First-principles data

oxygen vacancy (V_O) in the vicinity of the GeO2/Ge(001) interface, 2.1 Å into the amorphous GeO2 from interface 1, total charge 0, reaction: Ge-Ge + H2 → Ge-H + H-Ge / r²SCAN (remark: one path at one site in one model; may include a change elsewhere in the stack; not checked against measurements) / forward barrier: 2.54 eV / reverse barrier: 1.96 eV / reaction energy (final less initial state): 0.58 eV
SiCl3CH2SiCl2 + Cl⁻ channel of DEA to gaseous CH2(SiCl3)2, parent molecule: bis(trichlorosilyl)methane / B2GP-PLYP-D3(BJ)//ωB97X-D3(BJ) (remark: not checked against measurements) / thermochemical threshold energy at 0 K: 1.19 eV
cleavage of the Si–Cl bond in SiCl3-Cl by aqueous HF, 3 further explicit waters, etchant at 1 mol/L, associative path / LC-ωPBE-D3(BJ)/SMD//B3LYP-D4 (remark: this method missed its lab check; the change with temperature is unreliable) / log10 of the Eyring rate per bond in s⁻¹ (80 °C, 1 mol/L of etchant): 2.3
zinc(II) oxide (P63mc), wurtzite structure, in tension along [0001], other stresses relaxed / r²SCAN (remark: on a coarse k-mesh that may miss the band edges) / band gap (at r2SCAN's highest stress): 0.50 eV
H_i in a-InGaZnO4, charge -1, as a hydroxyl whose O is bonded to Ga at 1.89 Å, In at 2.25 Å, with the next O 1.77 Å from H / r²SCAN (remark: a learned potential made the glass; this method's wavenumbers just missed their lab check) / harmonic O-H stretch wavenumber: 3300 cm-1 / O-H bond length: 0.987 Å / Bader charge of H: 0.63 e
amorphous mixed oxide of indium, gallium and zinc in the atomic proportions 2:1:1, O atom (of a hydroxyl; neighbours Zn at 2.05 Å (which has 5 O), Zn at 2.11 Å (5 O), In at 2.23 Å (5 O); H at 0.976 Å; 0.98 Å from the defect) at interstitial H (charge -1; as a hydroxyl; nearest metals Zn at 2.5 Å, Zn at 2.6 Å, Ga at 2.7 Å, In at 2.8 Å and Ga at 3.0 Å) / r²SCAN (remark: not checked against measurements; a learned potential made the glass; the structure isn't a minimum in HSE06; metals trap two of the electrons, and in HSE06 such forms are almost never as stable as charge +1; includes a lasting rearrangement of the glass; without the cell's charged background, about 0.2 eV higher per unit of positive charge; with the core hole its sign may differ) / initial-state O 1s binding-energy shift (relative to its element's mean in the defect-free film): 0.26 eV / initial-state O 1s binding-energy shift (relative to the same atom without the defect): 0.39 eV
am-In2O3, 12 O atoms (those within 4 Å of the defect) at an O vacancy holding one H (charge +1; as H on metal; the missing O was bonded to 3 In; nearest metals In at 2.1 Å, In at 2.3 Å, In at 3.1 Å, In at 3.7 Å and In at 3.9 Å) / r²SCAN (remark: not checked against measurements; a learned potential made the glass; includes a lasting rearrangement of the glass; without the cell's charged background, about 0.2 eV higher per unit of positive charge) / mean initial-state O 1s binding-energy shift (relative to the same atoms without the defect): -0.03 eV
bare RuAl (110) substrate, Cl atom (in Cl4W; bonded to W; one of 2 alike) of reacted WCl6 (split into Cl4W (on Al and Ru) and 2 × Cl (on Al and Ru)), coverage 1.00 per nm² / r2SCAN ΔSCF on r2SCAN+rVV10 geometries (remark: its lab check passed, but had no case like this; other products may be lower) / core-level Cl 2p3/2 binding energy (from the Fermi level, calibrated to one measured line): 198.62 eV
Zr(MeCp)2Me(OMe) adsorbed on α-cristobalite SiO2(101) with 4.9 single silanols per nm², coverage 0.61 per nm², intact / r2SCAN+rVV10 / shortest hydrogen bond (O-H···O, from the surface's H to the acceptor): 1.56 Å / largest change in Zr-O bond length on adsorption: 0.080 Å / largest change in Zr-C bond length on adsorption: -0.045 Å / largest change in C-O bond length on adsorption: 0.027 Å
c-elemental silicon, zinc–sulfur complex (Zn_Si–S_Si), charge 0, atom: Zn with 3 Si at 2.34 Å and 1 S at 2.61 Å, part of the defect / HSE06 ΔSCF on r2SCAN geometries (remark: such values missed their lab check, which had only other elements; one k-point can split like atoms by about 0.3 eV) / core-level Zn 2p binding-energy shift (relative to Zn on Si's site at charge -2): 1.08 eV
gaseous CoCl2(NCMe), NCMe: acetonitrile / ωB97M-V//PBE0-D3(BJ) / energy of the broken-symmetry doublet relative to the quartet: 84.0 kJ/mol
SiHCl2_ads on molybdenum (110) / RPBE//rev-vdW-DF2 (remark: the same calculation in rev-vdW-DF2 missed its lab check; some starts fell apart, so it may be short-lived) / formation energy (against HCl(g), SiH4(g) and H2(g)): -2.77 eV
gas-phase reaction MoF6 + H2O → MoF5(OH) + HF / PBE0-D3(BJ) (remark: not checked against measurements; the barrier from the reactants' complex may be much higher) / activation enthalpy at 298 K (one step, from separated reactants): 59.2 kJ/mol / activation entropy at 298 K and 1 bar (one step, from separated reactants): -147 J/(mol K)
AsH3/α-Al2O3(0001) adsorption system, bare surface, coverage 0.73 per nm², intact / rev-vdW-DF2//r2SCAN+rVV10 (remark: not checked against measurements) / adsorption energy (negative if bound): -0.69 eV
Cu adatom on a free-standing 1H-TaS2 monolayer containing a single top-layer S vacancy / rev-vdW-DF2 (remark: not checked against measurements) / barrier to pass through the sheet from where it lands (from above): 2.75 eV / barrier to pass through the sheet from where it lands (from below): 2.29 eV
4H-carborundum, substitutional chromium on the silicon site (Cr_Si), on the 2b site with 4 C neighbours at a mean 1.89 Å, with the pure elements as reservoirs / HSE06 (remark: a hybrid suits this metal reservoir poorly; not checked against measurements) / formation energy with Fermi level in mid gap: 2.69 eV / most stable charge with Fermi level in mid gap: 0.00 e / formation energy with Fermi level at valence band top (charge +1): 2.63 eV / formation energy with Fermi level at valence band top (charge 0): 2.69 eV / formation energy with Fermi level at valence band top (charge -1): 5.05 eV / formation energy with Fermi level at valence band top (charge -2): 8.10 eV
the gas-phase oxidative addition PtCl2(CO)2 + HCl → PtHCl3(CO)2 / transition-state theory with Eckart tunneling on PW6B95-D3(BJ)//ωB97X-D3(BJ) (remark: the same calculation in ωB97M-V missed its lab check on rates; may be far slower at low pressure) / log10 of the rate constant in cm³ molecule⁻¹ s⁻¹ (100 °C, high-pressure limit): -41.7 / log10 of the rate constant in cm³ molecule⁻¹ s⁻¹ (200 °C, high-pressure limit): -35.7 / log10 of the rate constant in cm³ molecule⁻¹ s⁻¹ (300 °C, high-pressure limit): -31.8 / log10 of the rate constant in cm³ molecule⁻¹ s⁻¹ (400 °C, high-pressure limit): -29.0
Ca/Hf co-substituted wurtzite GaN with cation-site fractions of 4.17% Ca and 4.17% Hf, stress-free, one quasi-random Ga44Ca2Hf2N48 cell, single domain / LDA (remark: not checked against measurements) / elastic constant C11: 331 GPa / elastic constant C12: 138 GPa / elastic constant C13: 110 GPa / elastic constant C33: 346 GPa / elastic constant C44: 86 GPa
beta-gallia (C2/m), substitutional palladium on the gallium site (Pd_Ga), in its lowest form at each charge / DD-r2SCAN (remark: the supercell may bias an open shell's anisotropy; not checked against measurements) / lowest principal value of the elastic dipole (positive if it expands the crystal) (charge 0): 3.3 eV / middle principal value of the elastic dipole (positive if it expands the crystal) (charge 0): 4.4 eV / highest principal value of the elastic dipole (positive if it expands the crystal) (charge 0): 9.6 eV
gas-phase dissociation GaH2(SMe)⁺ → GaH2⁺ + SMe / ωB97M-V//ωB97X-D3(BJ) (remark: not checked against measurements) / dissociation energy at 0 K: 1.63 eV
monoclinic hafnium dioxide, vacancy-assisted diffusion of substitutional carbon on oxygen sites, path: the lowest for long-range travel along one line, charge 0 / r²SCAN (remark: not checked against measurements) / lowest principal value of the saddle's elastic dipole less the ground state's orientation average (positive if it expands the crystal): -11.4 eV / middle principal value of the saddle's elastic dipole less the ground state's orientation average (positive if it expands the crystal): 14.1 eV / highest principal value of the saddle's elastic dipole less the ground state's orientation average (positive if it expands the crystal): 19.0 eV
aqueous Si-N scission with HF2⁻ as the etching species (Si(NH2)3-NHBH2 cluster for SiBN), 3 further explicit waters, etchant at 1 mol/L, associative path / r2SCAN-D4/SMD//B3LYP-D4 (remark: this method missed its lab check) / Gibbs energy of the product complex relative to the separated reactants (25 °C): -59.0 kJ/mol
Ni1 P1 Pd1 (P-62m), r2SCAN structure / LAK / product ρλ of resistivity and mean free path (constant mean free path, along a): 13.4 ×10⁻¹⁶ Ω m² / product ρλ of resistivity and mean free path (constant mean free path, along c): 12.4 ×10⁻¹⁶ Ω m² / product ρλ of resistivity and mean free path (constant mean free path, from the conductivity's mean over directions): 13.0 ×10⁻¹⁶ Ω m²
amorphous Si3N4 with 4.3 NH2 and 4.3 NH per nm², reaction [C5H7O2]* + MoCl5 → Cl* + [C5H7O2]MoCl4 at a full inhibitor layer of acetylacetone (enol) (bound by Hacac + NH2* → C5H7O2* + NH3; 3.4 per nm²), 1.16 nm² cell / HSE06-D3(BJ)//r2SCAN+rVV10 (remark: not checked against measurements; a higher saddle may lie on the way; from a constrained structure, not a true saddle; its edge-sharing tetrahedra may be unusually reactive; one patch of a glass that a learned potential made; the slab has a lower form) / transition-state energy (relative to the separated reactants): 2.84 eV / activation barrier (from the adsorbed state): 4.29 eV